Simulation summary

gaseous GeH2(NMe2), name: (dimethylamido)dihydridogermanium by G0W0@ωB97X-D3(BJ)//ωB97X-D3(BJ) (remark: not checked against measurements) → ionization energy of occupied level 13, counted from the highest, degenerate levels grouped 18.0 eV, ionization energy of occupied level 14, counted from the highest, degenerate levels grouped 20.7 eV, ionization energy of occupied level 15, counted from the highest, degenerate levels grouped 23.2 eV, ionization energy of occupied level 16, counted from the highest, degenerate levels grouped 27.8 eV
gaseous TaCl5(NCMe), name: (acetonitrile)pentachlorotantalum by G0W0@ωB97X-D3(BJ)//ωB97X-D3(BJ) (remark: not checked against measurements) → ionization energy of occupied level 13, counted from the highest, degenerate levels grouped 24.1 eV, ionization energy of occupied level 14, counted from the highest, degenerate levels grouped 24.6 eV, ionization energy of occupied level 15, counted from the highest, degenerate levels grouped 25.3 eV, ionization energy of occupied level 16, counted from the highest, degenerate levels grouped 26.1 eV, ionization energy of occupied level 17, counted from the highest, degenerate levels grouped 30.6 eV
gaseous SiH2(py), name: dihydrido(pyridine)silicon by G0W0@ωB97X-D3(BJ)//ωB97X-D3(BJ) → ionization energy of occupied level 13, counted from the highest, degenerate levels grouped 19.0 eV
gaseous Si(NC4H8), name: (pyrrolidino)silicon by G0W0@ωB97X-D3(BJ)//ωB97X-D3(BJ) (remark: not checked against measurements) → ionization energy of occupied level 13, counted from the highest, degenerate levels grouped 19.5 eV, ionization energy of occupied level 14, counted from the highest, degenerate levels grouped 19.9 eV, ionization energy of occupied level 15, counted from the highest, degenerate levels grouped 20.0 eV, ionization energy of occupied level 16, counted from the highest, degenerate levels grouped 23.5 eV, ionization energy of occupied level 17, counted from the highest, degenerate levels grouped 24.3 eV, ionization energy of occupied level 18, counted from the highest, degenerate levels grouped 28.4 eV
gaseous BCl(OEt), name: chloro(ethoxo)boron by G0W0@ωB97X-D3(BJ)//ωB97X-D3(BJ) (remark: not checked against measurements) → ionization energy of occupied level 13, counted from the highest, degenerate levels grouped 17.0 eV, ionization energy of occupied level 14, counted from the highest, degenerate levels grouped 18.4 eV, ionization energy of occupied level 15, counted from the highest, degenerate levels grouped 21.5 eV, ionization energy of occupied level 16, counted from the highest, degenerate levels grouped 25.0 eV, ionization energy of occupied level 17, counted from the highest, degenerate levels grouped 25.7 eV, ionization energy of occupied level 18, counted from the highest, degenerate levels grouped 32.5 eV
gaseous ScCl2(NHtBu), name: (tert-butylamido)dichloroscandium by G0W0@ωB97X-D3(BJ)//ωB97X-D3(BJ) (remark: not checked against measurements) → ionization energy of occupied level 13, counted from the highest, degenerate levels grouped 15.6 eV, ionization energy of occupied level 14, counted from the highest, degenerate levels grouped 16.3 eV, ionization energy of occupied level 15, counted from the highest, degenerate levels grouped 18.6 eV, ionization energy of occupied level 16, counted from the highest, degenerate levels grouped 22.7 eV, ionization energy of occupied level 17, counted from the highest, degenerate levels grouped 23.8 eV, ionization energy of occupied level 18, counted from the highest, degenerate levels grouped 24.1 eV
gaseous Mo(CO)2(PMe3), name: dicarbonyl(trimethylphosphine)molybdenum by G0W0@ωB97X-D3(BJ)//ωB97X-D3(BJ) (remark: not checked against measurements) → ionization energy of occupied level 13, counted from the highest, degenerate levels grouped 16.9 eV, ionization energy of occupied level 14, counted from the highest, degenerate levels grouped 18.0 eV, ionization energy of occupied level 15, counted from the highest, degenerate levels grouped 22.5 eV, ionization energy of occupied level 16, counted from the highest, degenerate levels grouped 24.4 eV, ionization energy of occupied level 17, counted from the highest, degenerate levels grouped 32.1 eV
gaseous OEt, name: ethoxyl radical by G0W0@ωB97X-D3(BJ)//ωB97X-D3(BJ) (remark: not checked against measurements; a structure keeps a stray imaginary mode) → ionization energy of occupied level 13, counted from the highest, degenerate levels grouped 20.4 eV, ionization energy of occupied level 14, counted from the highest, degenerate levels grouped 20.8 eV, ionization energy of occupied level 15, counted from the highest, degenerate levels grouped 24.3 eV, ionization energy of occupied level 16, counted from the highest, degenerate levels grouped 30.7 eV, ionization energy of occupied level 17, counted from the highest, degenerate levels grouped 32.2 eV
gaseous SOCl, name: chlorooxosulfur by G0W0@ωB97X-D3(BJ)//ωB97X-D3(BJ) (remark: not checked against measurements) → ionization energy of occupied level 13, counted from the highest, degenerate levels grouped 21.7 eV, ionization energy of occupied level 14, counted from the highest, degenerate levels grouped 26.8 eV, ionization energy of occupied level 15, counted from the highest, degenerate levels grouped 32.8 eV, ionization energy of occupied level 16, counted from the highest, degenerate levels grouped 33.5 eV
gaseous OsF3, name: osmium trifluoride by G0W0@ωB97X-D3(BJ)//ωB97X-D3(BJ) (remark: not checked against measurements) → ionization energy of occupied level 13, counted from the highest, degenerate levels grouped 17.3 eV, ionization energy of occupied level 14, counted from the highest, degenerate levels grouped 17.9 eV, ionization energy of occupied level 15, counted from the highest, degenerate levels grouped 18.5 eV, ionization energy of occupied level 16, counted from the highest, degenerate levels grouped 36.8 eV, ionization energy of occupied level 17, counted from the highest, degenerate levels grouped 37.5 eV
gaseous Rh(Me-amd)(CO)2, name: dicarbonyl(N,N'-dimethylacetamidinato)rhodium by G0W0@ωB97X-D3(BJ)//ωB97X-D3(BJ) (remark: not checked against measurements) → ionization energy of occupied level 13, counted from the highest, degenerate levels grouped 15.5 eV, ionization energy of occupied level 14, counted from the highest, degenerate levels grouped 15.6 eV, ionization energy of occupied level 15, counted from the highest, degenerate levels grouped 15.8 eV, ionization energy of occupied level 16, counted from the highest, degenerate levels grouped 15.9 eV, ionization energy of occupied level 17, counted from the highest, degenerate levels grouped 16.4 eV, ionization energy of occupied level 18, counted from the highest, degenerate levels grouped 16.5 eV
gaseous Co(CO)2(NO)(PMe3), name: dicarbonyl(nitrosyl)(trimethylphosphine)cobalt by G0W0@ωB97X-D3(BJ)//ωB97X-D3(BJ) (remark: not checked against measurements; spin-contaminated) → ionization energy of occupied level 13, counted from the highest, degenerate levels grouped 14.5 eV, ionization energy of occupied level 14, counted from the highest, degenerate levels grouped 14.6 eV, ionization energy of occupied level 15, counted from the highest, degenerate levels grouped 14.7 eV, ionization energy of occupied level 16, counted from the highest, degenerate levels grouped 14.7 eV, ionization energy of occupied level 17, counted from the highest, degenerate levels grouped 15.3 eV, ionization energy of occupied level 18, counted from the highest, degenerate levels grouped 15.3 eV
gaseous MoCl4(thf)2, name: tetrachlorobis(tetrahydrofuran)molybdenum by G0W0@ωB97X-D3(BJ)//ωB97X-D3(BJ) (remark: not checked against measurements) → ionization energy of occupied level 13, counted from the highest, degenerate levels grouped 11.8 eV, ionization energy of occupied level 14, counted from the highest, degenerate levels grouped 11.9 eV, ionization energy of occupied level 15, counted from the highest, degenerate levels grouped 12.0 eV, ionization energy of occupied level 16, counted from the highest, degenerate levels grouped 12.5 eV, ionization energy of occupied level 17, counted from the highest, degenerate levels grouped 12.7 eV, ionization energy of occupied level 18, counted from the highest, degenerate levels grouped 12.7 eV
gaseous RuCpH, name: (cyclopentadienyl)hydridoruthenium by G0W0@ωB97X-D3(BJ)//ωB97X-D3(BJ) (remark: not checked against measurements) → ionization energy of occupied level 13, counted from the highest, degenerate levels grouped 27.3 eV
gaseous MnCp(CO)2(NH3), name: amminedicarbonyl(cyclopentadienyl)manganese by G0W0@ωB97X-D3(BJ)//ωB97X-D3(BJ) (remark: not checked against measurements) → ionization energy of occupied level 13, counted from the highest, degenerate levels grouped 14.9 eV, ionization energy of occupied level 14, counted from the highest, degenerate levels grouped 17.6 eV, ionization energy of occupied level 15, counted from the highest, degenerate levels grouped 17.6 eV, ionization energy of occupied level 16, counted from the highest, degenerate levels grouped 17.6 eV, ionization energy of occupied level 17, counted from the highest, degenerate levels grouped 17.6 eV, ionization energy of occupied level 18, counted from the highest, degenerate levels grouped 17.9 eV
gaseous Sc(MeCp)3, name: tris(methylcyclopentadienyl)scandium by G0W0@ωB97X-D3(BJ)//ωB97X-D3(BJ) (remark: not checked against measurements) → ionization energy of occupied level 13, counted from the highest, degenerate levels grouped 16.4 eV, ionization energy of occupied level 14, counted from the highest, degenerate levels grouped 17.1 eV, ionization energy of occupied level 15, counted from the highest, degenerate levels grouped 17.8 eV, ionization energy of occupied level 16, counted from the highest, degenerate levels grouped 17.9 eV, ionization energy of occupied level 17, counted from the highest, degenerate levels grouped 21.0 eV, ionization energy of occupied level 18, counted from the highest, degenerate levels grouped 21.6 eV